First-principles data

| Compound | Case | Theory | Remark | Result |
|---|---|---|---|---|
| amorphous Ga-Zn oxide (Ga:Zn = 5:1) | Zn atom (neighbours O at 1.91, 1.93, 2.00 and 2.03 Å; nearest metal Ga at 2.84 Å; 2.54 Å from the defect) at an O vacancy (charge +2; the missing O was bonded to 3 Ga and 1 Zn; nearest metals Ga at 1.9 Å, Ga at 2.3 Å, Zn at 2.5 Å, Ga at 2.8 Å and Ga at 3.0 Å) | HSE06 on r2SCAN geometries | such values missed their lab check; a learned potential made the glass; includes a lasting rearrangement of the glass; the sign means little, as η is near 1 | electric quadrupole interaction constant C_Q(⁶⁷Zn) 18.4 MHz; asymmetry parameter of the nuclear quadrupole interaction 0.98 |
| non-crystalline In–Ga–Zn oxide with [In]:[Ga]:[Zn] = 2:1:3 | Zn atom (bonded to 4 O; 3.95 Å from the defect) at an O vacancy (charge +2; the missing O was bonded to 1 In, 1 Ga and 2 Zn; nearest metals Zn at 2.1 Å, Zn at 2.3 Å, In at 2.4 Å, Ga at 2.4 Å and Zn at 3.3 Å) | HSE06 on r2SCAN geometries | such values missed their lab check; a learned potential made the glass | electric quadrupole interaction constant C_Q(⁶⁷Zn) 21.5 MHz |
| amorphous Ga-Zn mixed oxide with a molar Ga-to-Zn ratio of 1:5 | Zn atom (bonded to 4 O; 2.92 Å from the defect) at interstitial H (charge -1; as a hydroxyl; nearest metals Zn at 2.5 Å, Zn at 2.6 Å, Zn at 2.7 Å, Zn at 2.8 Å and Zn at 2.9 Å) | r²SCAN | such values missed their lab check; a learned potential made the glass; metals trap two of the electrons, and in HSE06 such forms are almost never as stable as charge +1; includes a lasting rearrangement of the glass | electric quadrupole interaction constant C_Q(⁶⁷Zn) 16.2 MHz; asymmetry parameter of the nuclear quadrupole interaction 0.36 |
| amorphous In-Ga-Zn oxide (In:Ga:Zn = 5:1:6) | Zn atom (bonded to 4 O and 1 H; to 4 O without the defect; 1.72 Å from the defect) at interstitial H (charge -1; as H on metal; nearest metals Zn at 1.6 Å, Zn at 1.7 Å, In at 3.1 Å, In at 3.4 Å and Zn at 3.4 Å) | r²SCAN | such values missed their lab check; a learned potential made the glass; usually not the lowest form at this charge; includes a lasting rearrangement of the glass | electric quadrupole interaction constant C_Q(⁶⁷Zn) -13.3 MHz; asymmetry parameter of the nuclear quadrupole interaction 0.64 |
| non-crystalline In–Ga–Zn oxide with [In]:[Ga]:[Zn] = 2:1:1 | Zn atom (neighbours O at 1.89, 1.91 and 2.06 Å; H at 1.66 Å; nearest metal In at 2.88 Å; 1.66 Å from the defect) at an O vacancy with one H 3.4 Å away (charge -1; as H on metal; the missing O was bonded to 3 In and 1 Zn; the metals nearest to the vacant site are Ga at 1.6 Å, In at 1.7 Å, In at 2.4 Å, Zn at 3.0 Å and In at 3.6 Å) | HSE06 on r2SCAN geometries | such values missed their lab check; a learned potential made the glass; metals trap two of the electrons, and in HSE06 such forms are almost never as stable as charge +1 | electric quadrupole interaction constant C_Q(⁶⁷Zn) -25.7 MHz; asymmetry parameter of the nuclear quadrupole interaction 0.69 |
| amorphous In-Zn mixed oxide with a molar In-to-Zn ratio of 1:2 | Zn atom (bonded to 4 O; 3.78 Å from the defect) at an O vacancy (charge 0; the missing O was bonded to 3 In and 2 Zn; nearest metals Zn at 1.6 Å, In at 1.9 Å, In at 2.4 Å, Zn at 2.4 Å and In at 2.7 Å) | HSE06 on r2SCAN geometries | such values missed their lab check; a learned potential made the glass; includes a lasting rearrangement of the glass | electric quadrupole interaction constant C_Q(⁶⁷Zn) -14.4 MHz |
| amorphous In-Zn mixed oxide with a molar In-to-Zn ratio of 1:5 | Zn atom (bonded to 4 O; 3.73 Å from the defect) at an O vacancy holding one H (charge -1; as H on metal; the missing O was bonded to 1 In and 3 Zn; nearest metals Zn at 1.8 Å, Zn at 2.0 Å, Zn at 2.2 Å, In at 2.7 Å and Zn at 3.0 Å) | LAK on r2SCAN geometries | such values missed their lab check; a learned potential made the glass; it may ionize in a larger cell; metals trap two of the electrons, and in HSE06 such forms are almost never as stable as charge +1; includes a lasting rearrangement of the glass | electric quadrupole interaction constant C_Q(⁶⁷Zn) -24.4 MHz |
| non-crystalline In–Ga–Zn oxide with [In]:[Ga]:[Zn] = 1:3:6 | Zn atom (bonded to 5 O; 3.64 Å from the defect) at an O vacancy (charge 0; the missing O was bonded to 1 Ga and 3 Zn; nearest metals Zn at 1.7 Å, Zn at 1.7 Å, Zn at 1.9 Å, Ga at 2.1 Å and Ga at 3.3 Å) | LAK on r2SCAN geometries | such values missed their lab check; a learned potential made the glass | electric quadrupole interaction constant C_Q(⁶⁷Zn) -31.3 MHz |
| non-crystalline In–Ga–Zn oxide with [In]:[Ga]:[Zn] = 1:1:4 | Zn atom (neighbours O at 1.85, 1.86 and 2.01 Å; nearest metal Zn at 2.86 Å; 2.15 Å from the defect) at an O vacancy (charge +2; the missing O was bonded to 1 In and 3 Zn; nearest metals Zn at 1.8 Å, Zn at 2.0 Å, Zn at 2.2 Å, In at 2.4 Å and Ga at 3.5 Å) | r²SCAN | such values missed their lab check; a learned potential made the glass; the sign means little, as η is near 1 | electric quadrupole interaction constant C_Q(⁶⁷Zn) 44.4 MHz; asymmetry parameter of the nuclear quadrupole interaction 0.92 |
| amorphous Ga-Zn mixed oxide with a molar Ga-to-Zn ratio of 2:1 | Zn atom (bonded to 4 O; to 5 O without the defect; 2.41 Å from the defect) at an O vacancy (charge +2; the missing O was bonded to 2 Ga and 2 Zn; nearest metals Ga at 2.1 Å, Ga at 2.3 Å, Zn at 2.4 Å, Zn at 2.7 Å and Ga at 3.6 Å) | LAK on r2SCAN geometries | such values missed their lab check; a learned potential made the glass | electric quadrupole interaction constant C_Q(⁶⁷Zn) -23.5 MHz |
| amorphous In-Zn mixed oxide with a molar In-to-Zn ratio of 1:3 | Zn atom (bonded to 4 O; 3.55 Å from the defect) at interstitial H (charge -1; as a hydroxyl; nearest metals Zn at 2.3 Å, Zn at 2.4 Å, Zn at 2.4 Å, In at 2.7 Å and Zn at 2.8 Å) | HSE06 on r2SCAN geometries | such values missed their lab check; a learned potential made the glass; it may ionize in a larger cell; metals trap two of the electrons, and in HSE06 such forms are almost never as stable as charge +1; includes a lasting rearrangement of the glass | electric quadrupole interaction constant C_Q(⁶⁷Zn) -23.0 MHz |
| amorphous In-Ga-Zn oxide (In:Ga:Zn = 3:2:1) | Zn atom (bonded to 5 O; 3.54 Å from the defect) at an O vacancy holding one H (charge +1; as H on metal; the missing O was bonded to 1 In and 2 Ga; nearest metals Ga at 1.7 Å, Ga at 2.1 Å, In at 2.5 Å, Ga at 3.0 Å and Zn at 3.6 Å) | HSE06 on r2SCAN geometries | such values missed their lab check; a learned potential made the glass | electric quadrupole interaction constant C_Q(⁶⁷Zn) 26.1 MHz |
| amorphous Ga-Zn oxide (Ga:Zn = 1:1) | Zn atom (bonded to 4 O at 1.89 to 2.14 Å), defect-free, quenched sample 3 | LAK on r2SCAN geometries | such values missed their lab check; a learned potential made the glass | electric quadrupole interaction constant C_Q(⁶⁷Zn) 18.3 MHz |
| amorphous In-Zn mixed oxide with a molar In-to-Zn ratio of 2:1 | Zn atom (neighbours O at 1.91, 2.03 and 2.05 Å; H at 1.67 Å; nearest metal Zn at 2.84 Å; 1.67 Å from the defect) at interstitial H (charge -1; as H on metal; nearest metals Zn at 1.7 Å, In at 2.1 Å, In at 3.0 Å, Zn at 3.3 Å and In at 3.9 Å) | r²SCAN | such values missed their lab check; a learned potential made the glass; usually not the lowest form at this charge | electric quadrupole interaction constant C_Q(⁶⁷Zn) -19.3 MHz; asymmetry parameter of the nuclear quadrupole interaction 0.77 |